compound & space group & system & theory & density of states within about 0.4 eV of the Fermi level [states/eV per atom] \\
\hline
B3N2P & P3m1 & O substituting for N (site 1 of 2), 25% O & LDA & 0.071 \\